Calculated properties

monoclinic NiAgNa2F6 in No. 14 by r2SCAN+U shifted to the HSE06 gap -> n(589 nm) nearly ⊥ ab 1.75, refractive index at 589 nm in a direction 5° from the a axis 2.61, refractive index n along [010] at λ = 589 nm 2.67
orthorhombic Lu2PoS2 in No. 71 by r2SCAN+rVV10 shifted to the HSE06 gap -> refractive index for 589 nm light polarised parallel to the a-axis 3.29, refractive index n along [010] at λ = 589 nm 2.64, index of refraction for c-polarized light (589 nm) 3.06
orthorhombic VOF in No. 31 by r2SCAN+U shifted to the HSE06 gap -> refractive index for 589 nm light polarised parallel to the a-axis 2.52, refractive index n along [010] at λ = 589 nm 2.29, index of refraction for c-polarized light (589 nm) 2.53
monoclinic C10H8N2O2 in No. 15 by r2SCAN+rVV10 shifted to the HSE06 gap -> refractive index at 589 nm at 42° to the c axis 1.76, refractive index n along [010] at λ = 589 nm 2.12, refractive index at 589 nm in a direction 24° from the a axis 2.19